Compound, Case, Functional, Remark, Energy of the heaped or upright form less the flat-lying form [eV]
cluster of 4 Mo atoms on Ir(111), no chemical reaction with the support, DFT (PBEsol), the same calculation in r2SCAN+rVV10 missed its lab check; rests on an intact structure that is metastable against reacting with the surface, 1.61